First-principles data

Calculations on O interstitial migration in TiSi2 in Cmcm (highest-energy transition state of (010) in-plane migration, O with 3 Si and 1 Ti neighbors) with r2SCAN meta-GGA yield a closest O-Si contact of 1.71 Å, a closest O-Ti contact of 2.03 Å, a shortest distance from O to any Si site of the undistorted host lattice of 1.44 Å and an O jump distance of 1.49 Å.
Calculations on one O atom captured by the Si monovacancy in RhSi in Pnma (O adjacent to 2 Si and 1 Rh) with r2SCAN meta-GGA yield a closest O-Si contact of 1.80 Å, a closest O-Rh contact of 2.15 Å and a d(O–V_Si) with the vacancy at the nearest ideal Si site of 0.99 Å.
Calculations on interstitial O at the Σ9 (221)[1-10] symmetric tilt grain boundary in fluorite CoSi2 (0.79 solutes per nm² of boundary) with r2SCAN meta-GGA yield a smallest distance between an oxygen atom and any silicon atom of 1.72 Å, a q_Bader(O solute) of -1.78 e and an extra boundary-normal displacement of the grains compared with the clean boundary (positive = expansion) of 0.06 Å.
Calculations on interstitial O at the (111) twin boundary in MnP-type NiSi (0.88 solute atoms per nm²) with r2SCAN meta-GGA yield a smallest distance between an oxygen atom and any silicon atom of 1.65 Å, a smallest distance between an oxygen atom and any nickel atom of 1.99 Å, a q_Bader(O solute) of -1.68 e and an extra boundary-normal displacement of the grains compared with the clean boundary (positive = expansion) of 0.11 Å.